[transition-state theory on r2SCAN+rVV10] lone Sn adatom at a square-microfaceted A step on Ir(111) (remark: this method missed its lab check on barriers; only a scale, as the barrier is under 3 kT): rate per path of hopping on the terrace (400 °C) = 8.9e+10 s⁻¹
[rev-vdW-DF2] RuO(OH) adsorbed on Al/Ru-terminated RuAl(110): shortest bond from adsorbate Ru to surface Ru = 2.26 Å, shortest bond from adsorbate Ru to surface Al = 2.48 Å, shortest bond from adsorbate O to surface Al = 1.84 Å, shortest bond from adsorbate O to surface Ru = 2.02 Å, longest Ru-O bond length within the adsorbate = 2.14 Å, O-H bond length within the adsorbate = 0.97 Å